formula  case  functional  remark  harmonic O-H stretching frequency [1/cm]  R_O-H [Å]  Bader atomic charge of H [e]
a-In-Mg-Zn-O (In:Mg:Zn = 3:1:2) containing an H_i defect  charge state q = +1, hydroxyl with r(O–Mg) = 2.05, 2.12 Å, r(O–In) = 2.25 Å and r(H···O) = 1.74 Å to the next O  r2SCAN  a learned potential made the glass; this method's wavenumbers just missed their lab check  3363  0.980  0.60
interstitial H in amorphous In2O3 (in cells of 150 atoms)  charge +1, hydroxyl O bonded to In at 2.15, 2.16 and 2.30 Å, next O at 1.56 Å from H  r2SCAN  a learned potential made the glass; this method's wavenumbers just missed their lab check  2619  1.021  0.63